{"formula": "Li4Mg", "sg": "C2/m", "case": "(100) surface, 6.8 Å film", "xc": "WC", "density of states N(E) averaged over approximately E_F ± 0.2 eV [states/eV per atom]": 0.565}
{"formula": "Fe2CoNi", "sg": "Pmmm", "case": "(110) surface, 4.1 Å film", "xc": "PBEsol", "remark": "doubtful: it includes the strain energy of another functional's geometry", "surface energy σ [J/m²]": 2.7}
{"formula": "Si2CO6", "sg": "C222, #21", "xc": "PBE+D3", "electron effective mass [m_0]": 0.55}
{"formula": "SnGeF4", "sg": "P21", "case": "sheet, 1 layer", "xc": "rVV10", "cleaving energy [J/m²]": 0.5}